## diamond cubic Si in No. 227, carbon in an interstitial position adjacent to substitutional aluminum, charge 0, spin 1/2, about C2v symmetry, nucleus: Si with 4 Si at 2.35 to 2.36 Å, 8.95 Å from the atom with the most spin, mean of 4 alike
DD-PBE0 on HSE06 geometries results
atomic spin population (Voronoi partitioning): 0.003 electrons